Computed values

| compound | symmetry | case | method | result |
|---|---|---|---|---|
| Au3SbSeTe3 | No. 160 | - | DFT-HSE06 | volume 26.5 Å³/atom |
| HfWGe2Si2 | P4mm | on the lattice of NbWGe2Si2 | HSE03+SOC | density of states within about 0.2 eV of the Fermi level 0.245 states/eV per atom |